First-principles data

Pb2TiZrO6 (P4/mmm) by GGA-PBEsol → hole mass (harmonic mean over directions) 0.424 m_e
IrCo3Si4 (R3), biaxial ε∥ = -1%, (0001) plane by GGA-PBE → lattice constant a 6.340 Å, lattice constant c 7.925 Å, density 8.693 g/cm³, mean distance to the nearest neighbour 2.340 Å, shortest distance from Si to its first shell of neighbours 2.324 Å, longest distance from Si to its first shell of neighbours 2.919 Å
GaGeSbTe4 (I-4m2), using the ScGeSbTe4 cell parameters by r²SCAN → density of states within about 0.2 eV of the Fermi level 0.450 states/eV per atom
Ta3Si (Pm-3n), using the V3Si cell parameters by PET-OMat-S (machine-learned potential) (remark: without LO-TO splitting) → highest zone-center phonon 418 cm⁻¹
La2ScRuO6 (P4/mmm), at p = 1.5 GPa by GGA-PBEsol → calculated band gap 0.0 eV
Sc4InN5 (C2/m) by PET-MAD-S 1.6 (machine-learned potential) → formation energy -1.8 eV per atom
rhombohedral perovskite BiAlO3, at p = 2.5 GPa by GGA-PBEsol → calculated band gap 2.6 eV
Pb2HfZrO6 (P4/mmm), using the Pb2HfTiO6 cell parameters by GGA-PBE → electron effective mass 0.26 electron masses